VPt₂ in I4/mmm
functional: HISS+SOC
calculated band gap: 0.00 eV

Pb₄Hg₂SnTe₇ in R3m
functional: HSE06
calculated band gap: 0.00 eV

Ga₂AlPAs₂ in Cm
functional: PBEsol
calculated band gap: 1.25 eV

Ba₂Ag₅LaSe₅S in Cm, (010) biaxial strain, ε = -1%
functional: r2SCAN50
calculated band gap: 4.44 eV